Calculated properties

Calculations on GeNb₂O₆ (No. 9) with r²SCAN+rVV10 yield a density of 5.20 g/cm³, an energy above competing phases of 21 meV/atom and a cohesive energy of 6.43 eV/atom.
Calculations on barium copper fluoride (Ba₂CuF₆) (No. 64) with r²SCAN+U yield a density of 5.51 g/cm³ and an energy above competing phases of -12 meV/atom.
With Boltzmann equation in r²SCAN, we obtain for silver tin chloride (Ag₂SnCl₆) (No. 58) (temperature: 300) a mean width of the phonons, as a share of their frequency, at 300 K by the Boltzmann equation in r2SCAN of 18.10 %.
With r²SCAN, we obtain for ZnAl₂GeN₄ (No. 31) a theoretical least direct gap of 3.52 eV.
Calculations on wurtzite-derived Mg2SbN3 (Cmc21) with r²SCAN yield a lattice thermal conductivity in its best direction at 300 K by the Boltzmann equation in r2SCAN of 47.82 W/(m K).
Calculations on NaCaTiTaO6 (Pc) with HSE yield a theoretical band gap of 4.11 eV.
Calculations on the (001) surface of copper zinc germanide (Cu₆Zn₂Ge) (No. 2) with r²SCAN yield a surface energy of 0.99 J/m2.
Calculations on Cu₂BS₃ (No. 36) with r²SCAN yield a net magnetic moment of 0.00 μB/atom.
With r²SCAN, we obtain for the (101̄3) surface of gadolinium zirconium boride (GdZrB₄) (No. 191) a work function of 3.46 eV.
With r²SCAN, we obtain for Ti₅Mn₇ intermetallic (No. 164) (non-spin-polarized) a shear modulus of 44.7 GPa and a Young's modulus of 125 GPa.
Calculations on NiV₂O₄(SeO₃)₂ (No. 2) (gap: own, wavelength: 496, thickness: 200) with r²SCAN+U yield a theoretical height of the onset of absorption above the band gap of 0.19 eV, a theoretical Kane energy of the transition across the least direct gap of 0.03 eV, a refractive index at 496 nm of 3.11 and a birefringence at 496 nm of 1.225.
Calculations on ThSiO4 (P21/c) (temperature: 300, mass of: Th, mass: 88.9) with Boltzmann equation in r²SCAN, with Th's mass set to 88.9 yield a share of the lattice thermal conductivity that is tunnelling between modes at 300 K by the Boltzmann equation in r2SCAN, with one element's mass changed of 11.96 %, a share of the heat-carrying phonons' scattering that is by four-phonon collisions at 300 K by the Boltzmann equation in r2SCAN, with one element's mass changed of 6.1 %, a free path beyond which half of the heat is carried at 300 K by the Boltzmann equation in r2SCAN, with one element's mass changed of 17.6 nm, a lattice thermal conductivity along a at 300 K by the Boltzmann equation in r2SCAN, with one element's mass changed of 5.13 W/(m K), a lattice thermal conductivity along b at 300 K by the Boltzmann equation in r2SCAN, with one element's mass changed of 4.25 W/(m K) and a lattice thermal conductivity along c at 300 K by the Boltzmann equation in r2SCAN, with one element's mass changed of 4.74 W/(m K).